Calculated properties

At the optB88-vdW level, PbSiGe2 [P-4m2] (P222 order) (remark: doubtful: it includes the strain energy of another functional's geometry) shows an energy relative to the P-4m2 ordering of -0.089 meV/atom.

According to HSE03, gallium indium antimonide (GaInSb2) [F-43m] (remark: doubtful: it includes the strain energy of another functional's geometry) has an energy relative to the P-4m2 ordering of 6.998 meV/atom.

At the SCAN level, Ga2PN [Ima2] (Ima2 order) (remark: doubtful: it includes the strain energy of another functional's geometry) shows an energy relative to the P-4m2 ordering of 18.81 meV/atom.

At the GFN1-xTB (tight binding) level, Ga2PAs [F-43m] shows an energy relative to the P-4m2 ordering of 3.320 meV/atom.

At the DFT-PBEsol level, gallium aluminum antimonide (GaAlSb2) [F-43m] shows an energy relative to the P-4m2 ordering of -0.794 meV/atom.

At the DFT-r2SCAN level, indium gallium antimonide (InGa3Sb4) [I-42m] (Fmm2 ordering) shows an energy relative to the P-4m2 ordering of -1.592 meV/atom.

According to DFT (LDA), CdZnS2 [R3m] has an energy relative to the P-4m2 ordering of 13.44 meV/atom.

According to DFT-PBE, Mg2SSe [Ima2] has an energy relative to the P-4m2 ordering of 1.128 meV/atom.

At the MACE-MPA-0 (machine-learned potential) level, HfZr3O8 [I-42m] shows an energy relative to the P-4m2 ordering of -0.806 meV/atom.

At the r²SCAN+rVV10+SOC level, Cs2Pb2Cl3Br3 [Pmmm] (remark: doubtful: it includes the strain energy of another functional's geometry) shows an energy relative to the P-4m2 ordering of -6.570 meV/atom.

According to SevenNet-l3i5 (machine-learned potential), Al2PAs [R3m] has an energy relative to the P-4m2 ordering of 1.445 meV/atom.

At the DFT (LDA) level, SnSi3Ge4 [I212121] (remark: doubtful: it includes the strain energy of another functional's geometry) shows an energy relative to the P-4m2 ordering of -7.835 meV/atom.

According to SevenNet-0 (machine-learned potential), Al2PSb [F-43m] has an energy relative to the P-4m2 ordering of 8.347 meV/atom.

According to PW91, CuPt-ordered AlGaAs2 (remark: doubtful: it includes the strain energy of another functional's geometry) has an energy relative to the P-4m2 ordering of -0.834 meV/atom.

At the SevenNet-l3i5 (machine-learned potential) level, HfZrO4 (HZO) [C2] shows an energy relative to the P-4m2 ordering of -1.262 meV/atom.

According to DFT-HSE06, Al2SbAs [F-43m] (remark: doubtful: it includes the strain energy of another functional's geometry) has an energy relative to the P-4m2 ordering of 6.889 meV/atom.